Simulation summary

Mo(110)-(2×1) with 0.5 ML of O in threefold hollow sites, surface Mo atom (bonded to 2 O and 10 Mo, and to C of the adsorbate; 1.1 Å below the adsorbate-free surface's top heavy atom) beside reacted ZnEt2 (split into C2H5Zn (on Mo) and C2H5 (on Mo)), at a coverage of 0.89/nm²
functional: r²SCAN on r²SCAN+rVV10 geometries
remark: other products may be lower
net Bader charge of the molybdenum atom in the ground state: 0.73 e
net Bader charge of the core-ionized molybdenum atom, core-hole charge included: 0.27 e